r2SCAN run on Rb2CdF2Br2 (I4/mmm) finished: lowest optical phonon at the zone centre (negative if imaginary) = 46.17 cm⁻¹, mean electronic relative permittivity = 2.732, long-wavelength refractive index (mean over directions) = 1.653, birefringence (extraordinary less ordinary index) = 0.080
r2SCAN run on Hg5STe4 (R3m) finished: lowest optical phonon at the zone centre (negative if imaginary) = 13.15 cm⁻¹
HSE12s run on MgCd2ZnSO3 (Pm), +0.8% uniaxial strain along [010] finished: lowest optical phonon at the zone centre (negative if imaginary) = 69.66 cm⁻¹
HSE06 run on KBrF2 (P63/mmc), cell parameters taken from RbBrF2 finished: lowest optical phonon at the zone centre (negative if imaginary) = 20.64 cm⁻¹
MACE-MPA-0 (machine-learned potential) run on Li2GaBSe4 (I-4) finished: lowest optical phonon at the zone centre (negative if imaginary) = 71.63 cm⁻¹
PBEsol run on Ta2Co (I4/mcm) finished: lowest optical phonon at the zone centre (negative if imaginary) = 99.58 cm⁻¹
PBE0+SOC run on RbIn4I5 (I4/m), +2.25% isotropic strain within the (001) plane finished: lowest optical phonon at the zone centre (negative if imaginary) = 18.89 cm⁻¹
PBEsol run on NaCaLuH6 (P-6) finished: lowest optical phonon at the zone centre (negative if imaginary) = 46.60 cm⁻¹
PBEsol run on Ta2CSb (P63/mmc) finished: lowest optical phonon at the zone centre (negative if imaginary) = 63.09 cm⁻¹
HISS run on Ca2LaBiO6 (R-3) finished: lowest optical phonon at the zone centre (negative if imaginary) = 131.4 cm⁻¹
HSE06 run on GaAl3Sb3As (Pmm2), +0.75% isotropic strain within the (100) plane finished: lowest optical phonon at the zone centre (negative if imaginary) = 65.70 cm⁻¹
PBEsol run on ZrSeH2 (R3m) finished: lowest optical phonon at the zone centre (negative if imaginary) = 187.5 cm⁻¹
PET-OMat-S+D3(BJ) (machine-learned potential) run on MgBiSbF12 (P1), -1.5% isotropic strain within the (001) plane finished: lowest optical phonon at the zone centre (negative if imaginary) = 67.07 cm⁻¹
HSE06 run on Y2In2GaN5 (R-3m), -1.5% isotropic strain within the (10-10) plane finished: lowest optical phonon at the zone centre (negative if imaginary) = 36.75 cm⁻¹
r2SCAN run on Pb2SSe (P-4m2) finished: lowest optical phonon at the zone centre (negative if imaginary) = -38.53 cm⁻¹
r2SCAN run on HfSb2 (hafnium diantimonide) (P4/nmm) finished: lowest optical phonon at the zone centre (negative if imaginary) = 53.86 cm⁻¹